[r2SCAN on HSE06 geometries] c-Si, Sn–C defect pair (Sn_Si–Cᵢ), charge -1, spin 1/2, about Cs symmetry, nucleus: Sn with 4 Si at 2.55 to 2.63 Å, part of the defect, 3.24 Å from the atom with the most spin (remark: probably depends on the cell's size): local spin population from Voronoi analysis = 0.023 electrons